formula	symmetry	functional	remark	highest-frequency Γ mode without LO–TO splitting [cm^-1]
CoGa2SSe3	P1	PET-OMat-S+D3(BJ) (machine-learned potential)	not the ground state; without LO-TO splitting	330